With LAK on r2SCAN geometries, we obtain for an O atom (bonded to 1 In and 2 Ga; 3.43 Å from the defect) at an O vacancy holding two H (charge +2; as one H on metal and a hydroxyl; the missing O was bonded to 2 In and 2 Ga; nearest metals Ga at 2.0 Å, In at 2.3 Å, Ga at 2.3 Å, In at 3.0 Å and In at 3.3 Å) in indium gallium oxide (amorphous, 1 In per 1 Ga) (remark: such values missed their lab check; a learned potential made the glass) a quadrupole coupling C_Q of ¹⁷O of 5.43 MHz.

Calculations on an O atom (bonded to 1 Ga and 2 Zn; to 1 Ga and 3 Zn without the defect; 1.76 Å from the defect) at interstitial H (charge +1; as a hydroxyl; nearest metals Zn at 2.2 Å, Zn at 2.4 Å, Ga at 2.4 Å, In at 2.7 Å and Zn at 2.8 Å) in amorphous mixed oxide of indium, gallium and zinc in the atomic proportions 1:3:6 with HSE06 on r2SCAN geometries (remark: such values missed their lab check; a learned potential made the glass) yield a quadrupole coupling C_Q of ¹⁷O of 3.35 MHz.